Computed values

Within r²SCAN+rVV10, the reaction MoO2Br* + H2 → MoHOBr(OH)* on O-terminated TiN(111) (a complete O layer on the sites of the next N layer, H on a third of the O) carrying the product of O-H* + MoO₂Br₂ → O-MoO₂Br* + HBr (0.93 nm² surface unit cell) (remark: not checked against measurements; a higher saddle may lie on the way; other bonds change too; the reference surface relaxed to a lower form) is found to have a surface reaction barrier starting from the adsorbed state of 1.36 eV and an ETS − E(separated reactants) of 1.29 eV.
The reaction WF5* + H2 → WHF4* + HF on amorphous HfO₂ with an OH density of 6.7 per nm², holding the product of O-H* + WF₆ → O-WF₅* + HF (1.19 nm² surface unit cell) was studied in ωB97M-V//r²SCAN+rVV10 (remark: not checked against measurements; one patch of a glass that a learned potential made; the precursor's own reaction is doubtful), where its surface reaction barrier starting from the adsorbed state equals 1.76 eV, its ETS − E(separated reactants) equals 1.60 eV, its ΔE_rxn (separated reactants → adsorbed products) equals 0.19 eV, its reaction energy between isolated reactants and isolated products equals 0.50 eV and its E_des of the gaseous product equals 0.31 eV.